Computed values

bare Cu(111), reaction HfCl4 → HfCl3* + Cl* at a full inhibitor layer of octylphosphonic acid (bound by OctPO3H2 → PC8H18O3* + ½ H2; 5.4 per nm²), less one molecule per cell,, 1.48 nm² cell, gas at 10 Pa | transition-state theory on rev-vdW-DF2//r2SCAN+rVV10 (remark: not checked against measurements; from a constrained structure, not a true saddle; the inhibitors move aside, over an unknown barrier; the reference layer relaxed to a lower form; the top may be a constrained point on the way into the layer; with estimated vibrations) | log10(net TOF / s⁻¹) at 150 °C, without competing reactions: -17.3 | log10(net TOF / s⁻¹) at 250 °C, without competing reactions: -13.9 | log10(net TOF / s⁻¹) at 350 °C, without competing reactions: -11.6
bare W(110), reaction [C6H5N]H* + Ta(NMe2)5 → [C6H5N]Ta(NMe2)4* + HNMe2 (Ta(NMe2)5 = pentakis(dimethylamido)tantalum) at a full inhibitor layer of aniline (bound by aniline → C6H6N* + ½ H2; 2.7 per nm²), 1.48 nm² cell, gas at 10 Pa | transition-state theory on rev-vdW-DF2//r2SCAN+rVV10 (remark: not checked against measurements; with estimated vibrations) | log10(net TOF / s⁻¹) at 150 °C, without competing reactions: -17.8 | log10(net TOF / s⁻¹) at 250 °C, without competing reactions: -15.6 | log10(net TOF / s⁻¹) at 350 °C, without competing reactions: -14.1
methylated amorphous SiO2 (a model of SiOCH), with 2.8 Si-CH3 and 1.4 OH per nm², reaction O-H* + Ir(MeCp)(chd) → O-Ir(chd)* + MeCpH (Ir(MeCp)(chd) = (1,3-cyclohexadiene)(methylcyclopentadienyl)iridium), 1.45 nm² cell, gas at 10 Pa | transition-state theory on optB88-vdW//r2SCAN+rVV10 (remark: r2SCAN+rVV10 missed its lab check on sticking probabilities; one patch of a glass that a learned potential made; the slab may have a lower form) | log10(net TOF / s⁻¹) at 150 °C, without competing reactions: -8.1 | log10(net TOF / s⁻¹) at 250 °C, without competing reactions: -5.9 | log10(net TOF / s⁻¹) at 350 °C, without competing reactions: -4.6 | log10(net TOF / s⁻¹) at 450 °C, without competing reactions: -3.9
hydroxylated (-111) surface of monoclinic ZrO2, with 4.5 bridging OH groups per nm², reaction [C5H7O2]* + Zr(NMe2)4 → NMe2* + [C5H7O2]Zr(NMe2)3* (Zr(NMe2)4 = tetrakis(dimethylamido)zirconium) at a full inhibitor layer of acetylacetone (enol) (bound by Hacac + OH* → C5H7O2* + H2O; 3.0 per nm²), 1.33 nm² cell, gas at 10 Pa | transition-state theory on ωB97M-V//r2SCAN+rVV10 (remark: not checked against measurements; a higher saddle may lie on the way; an unconfirmed saddle; other bonds change too; the product can fall back, so it assumes a further step that takes 1 s; with estimated vibrations) | log10(net TOF / s⁻¹) at 150 °C, without competing reactions: -40.6 | log10(net TOF / s⁻¹) at 250 °C, without competing reactions: -36.9 | log10(net TOF / s⁻¹) at 350 °C, without competing reactions: -34.4
Mo(110) (clean surface), reaction HfCp2Me2 → C12H15Hf* + H* (by C-H scission; HfCp2Me2 = bis(cyclopentadienyl)dimethylhafnium), 1.12 nm² cell, gas at 10 Pa | transition-state theory on rev-vdW-DF2//r2SCAN+rVV10 (remark: this method missed its lab check on sticking probabilities; a lower path may exist; other bonds change too; the adsorbed molecule has a nearly broken bond; the saddle may be that of another motion; with estimated vibrations) | log10(net TOF / s⁻¹) at 150 °C, without competing reactions: 0.4 | log10(net TOF / s⁻¹) at 250 °C, without competing reactions: 2.6 | log10(net TOF / s⁻¹) at 350 °C, without competing reactions: 3.7 | log10(net TOF / s⁻¹) at 450 °C, without competing reactions: 3.3
bare TiN(100) slab, reaction Ru(tmm)(CO)3 → Ru(tmm)(CO)2* + CO* (Ru(tmm)(CO)3 = tricarbonyl(trimethylenemethane)ruthenium) at a full inhibitor layer of butylsilane (bound by SiH3(nBu) → SiC4H11* + ½ H2; 5.6 per nm²), less one molecule per cell,, 1.78 nm² cell, gas at 10 Pa | transition-state theory on r2SCAN+rVV10 (remark: not checked against measurements; a by-product's leaving isn't counted; an unconfirmed saddle; the product can fall back, so it assumes a further step that takes 1 s; with estimated vibrations) | log10(net TOF / s⁻¹) at 150 °C, without competing reactions: -28.3 | log10(net TOF / s⁻¹) at 250 °C, without competing reactions: -25.5 | log10(net TOF / s⁻¹) at 350 °C, without competing reactions: -23.5
Rh(111) (clean surface), reaction MoO2Cl2 → MoOCl2* + O* at a full inhibitor layer of aniline (bound by aniline → C6H6N* + ½ H2; 3.0 per nm²), 0.99 nm² cell, gas at 10 Pa | transition-state theory on rev-vdW-DF2//r2SCAN+rVV10 (remark: not checked against measurements; an unconfirmed saddle; its electronic state is in doubt; r2SCAN+rVV10's magnetism here may be an artefact; the product can fall back, so it assumes a further step that takes 1 s; with estimated vibrations) | log10(net TOF / s⁻¹) at 250 °C, without competing reactions: -14.6 | log10(net TOF / s⁻¹) at 400 °C, without competing reactions: -14.3 | log10(net TOF / s⁻¹) at 550 °C, without competing reactions: -14.0
amorphous HfO2 with 6.7 OH per nm², reaction O-H* + Hf(NMe2)4 → O-Hf(NMe2)3* + HNMe2 (Hf(NMe2)4 = tetrakis(dimethylamido)hafnium) at a full inhibitor layer of CF3C2H4SH (bound by CF3C2H4SH + OH* → C3H4SF3* + H2O; 3.3 per nm²), 1.19 nm² cell, gas at 10 Pa | transition-state theory on optB88-vdW//r2SCAN+rVV10 (remark: not checked against measurements; an unconfirmed saddle; one patch of a glass that a learned potential made; the separated products may be too high; with estimated vibrations) | log10(net TOF / s⁻¹) at 150 °C, without competing reactions: -4.5 | log10(net TOF / s⁻¹) at 250 °C, without competing reactions: -5.2 | log10(net TOF / s⁻¹) at 350 °C, without competing reactions: -5.6